First-principles data

formula, space group, system, method, remark, ΔEf [eV]
full-Heusler GaRu2V, -, "neutral antisite Ga on the vanadium sublattice (Ga_V), relative to the pure elements, supercell of 32 atoms", HSE, doubtful: it includes the strain energy of another functional's geometry, 1.18
Sc2CaSiN4, #63, "neutral Ca-site vacancy (VCa), relative to the pure elements, supercell of 48 atoms", optB86b-vdW, doubtful: it includes the strain energy of another functional's geometry, 5.93